Simulation summary

Compound  Symmetry  Case  lab value  Theory  Remark  Result
AgScS2  R3m  -  -  r2SCANh  -  static dielectric constant 17.3
Ca2Au7Al3  P2/m  (100) slab  -  DFT-r2SCAN  -  E_vac − EF 4.11 eV
Sc2TiO5  Cmc2_1  -  -  r2SCAN+U  -  density 3.62 g/cm³; ΔE vs. competing phases -4 meV atom⁻¹
Sc4SbTe3  P6_3/mmc  (10-11) slab  -  r2SCAN+rVV10  -  surface energy γ 0.91 J/m²
calcium difluoride  Pnma  (011) slab  CaF2 (Fm-3m): surface energy = 0.45 J/m² (experimental)  r2SCAN+rVV10  -  surface energy γ 0.81 J/m²
BaCu4As2  R-3m  (0001) slab  -  r2SCAN+rVV10  -  surface energy γ 1.07 J/m²
Ir3Zn  Imm2  -  -  the bands' velocities (r2SCAN, with PBEsol's spin-orbit correction)  -  plasma energy ħω_p (r2SCAN) 5.16 eV
Tm3Au3Sb4  I-43d  -  -  DFT-HSE06  4f levels left out  calculated Eg (direct) 1.16 eV
Nb13Pd3  Amm2  -  -  DFT-r2SCAN  -  density 9.09 g/cm³; ΔE vs. competing phases 35 meV atom⁻¹; cohesion energy 6.08 eV atom⁻¹; total density of states (TDOS) at EF 0.84 per eV per atom
Al4GeS7  Pmn2_1  -  -  DFT-r2SCAN  -  density 2.34 g/cm³; ΔE vs. competing phases 56 meV atom⁻¹; cohesion energy 4.27 eV atom⁻¹
Sc2SeS  R-3m  -  -  DFT-r2SCAN  -  superconducting gap variation across the Fermi surface (r2SCAN, SOC-corrected where applicable) 72 %; clean-limit λL (r2SCAN, SOC-corrected where applicable) 63 nm; clean-limit coherence length (r2SCAN, with any SOC correction) 361 nm; λ⟨ω²⟩ (r2SCAN, with any SOC correction) 209 meV²; logarithmic moment ω_log of the Eliashberg spectral function at the r2SCAN level, after any spin-orbit correction 17.5 meV
orthorhombic dicalcium silicide  -  -  -  AMSET (on HSE06's bands)  -  electron mobility (μe) in the PD 202.2 cm²/(V s); hole drift mobility in the photodiode 76.8 cm²/(V s)
Ni2FeTi3(PO4)6  R3  -  -  Boltzmann equation in r2SCAN+U  without scattering by spins  ratio of κph along the most conductive direction to that along the least conductive (300 K, Boltzmann equation, r²SCAN+U) 1.16; minimum over directions of the lattice thermal conductivity κl at 300 K from Boltzmann transport using r2SCAN with a Hubbard U correction 2.26 W/(m·K); average lattice thermal conductivity at 300 K (r2SCAN+U) 2.50 W/(m·K)
BaSrCoN2  C2/m  -  -  DFT-r2SCAN  -  phonon mean free path at 50% cumulative lattice thermal conductivity at 300 K (BTE, r2SCAN) 10.4 nm; τ_4ph⁻¹/τ_tot⁻¹ for heat-carrying modes (r2SCAN-BTE, T = 300 K) 7.6 %
MgMn2SnO6  R3  -  -  derived from displacements and Berry phases for the dielectric response (r2SCAN)  -  frequency of the softest polar mode 151 cm-1
RuAsP  P2/m  -  -  r2SCAN+rVV10  -  elastic shear modulus 135 GPa; Young's modulus E 326 GPa
Ta3WTe2S6  Imm2  -  -  vdW-DF3-opt2  -  density 7.81 g/cm³; ΔE vs. competing phases 69 meV atom⁻¹; total density of states (TDOS) at EF 0.60 per eV per atom
In5SnSb3Te  P1  -  -  Boltzmann equation in the hybrid HSE06  k-mesh untested  max-to-min anisotropy ratio of the phonon thermal conductivity at 300 K from HSE06 BTE calculations 1.02; lowest directional lattice thermal conductivity at 300 K from the Boltzmann transport equation with HSE06 5.88 W/(m·K); direction-averaged lattice thermal conductivity κ_lat at 300 K from the HSE06 phonon BTE 5.94 W/(m·K); κl,avg (HSE06, T = 300 K, grain size 20 nm) 1.4 W/(m·K)
Ag2HgSnTe4  I-42m  -  -  HSE06+D3  -  atomic volume 32.1 Å3/atom
ZnAlSbTe  Pmn2_1  -  -  r2SCAN+rVV10  -  calculated band-gap energy 1.82 eV
CaHgCd2Se4  I-42m  -  -  perturbation theory (r2SCAN)  -  clamped-ion permittivity ε∞ used for AMSET transport calculations 6.1
Ho6RuO12  R-3  -  -  DFT-r2SCAN  4f moments left out; the magnetic order is undecided  total magnetic moment per atom 0.11 μB/atom
Ag3SbSe4  I-42m  -  -  r2SCAN+rVV10  -  width of the energy window where the principal components of Re ε differ in sign 0.00 eV; CIELAB chroma C*ab 7; L* value 57; redness (a*) 0.00; yellowness (b*) -7; solar absorptance αs (flat surface) 71 %
Ag2ZnIn2S5  Cm  -  -  derived from AMSET without the carriers' screening of phonons (r2SCAN's bands fitted to HSE06's, with spin-orbit coupling), and from the phonons' Boltzmann equation (r2SCAN)  -  p-type zT_max at 900 K with κ_lat extrapolated from 300 K 0.73
Zn8Se7S  F-43m  -  -  MPB, on r2SCAN with the gap of HSE06  -  minimum center-to-center spacing of two waveguides at a wavelength of 1550 nm 1676 nm
Hg2InBi5  Cm  -  -  r2SCAN+rVV10  -  density 10.77 g/cm³; ΔE vs. competing phases 106 meV atom⁻¹; cohesion energy 2.01 eV atom⁻¹; total density of states (TDOS) at EF 0.37 per eV per atom
SrLaCuSi3  Fmmm  -  -  DFT-r2SCAN  -  density 4.73 g/cm³; ΔE vs. competing phases 10 meV atom⁻¹; cohesion energy 4.61 eV atom⁻¹; total density of states (TDOS) at EF 0.44 per eV per atom
NaCu2NbS4  Ama2  -  -  HSE06 with spin-orbit coupling  -  Rashba contribution to the spin texture at the valence band edge (HSE06) 0.00 %
ScAsTe  P4/nmm  -  -  DFT-r2SCAN  -  bulk elastic modulus 67 GPa
chalcopyrite CdSnP2  I-42d  -  refractive index = 3.1 (chalcopyrite, at 1600 nm)  an independent-particle absorption spectrum (r2SCAN, shifted to HSE06's gap)  -  calculated absorption onset relative to the band gap 0.13 eV; birefringence at 589 nm 0.038; refractive index at 589 nm 3.70
Ca2LaAuF8  I4/mmm  (211) slab  -  DFT-r2SCAN  perhaps lowered by a distortion  surface energy γ 0.49 J/m²
ScW2Al4  I4/mmm  -  -  DFT-r2SCAN  -  elastic shear modulus 101 GPa; Young's modulus E 249 GPa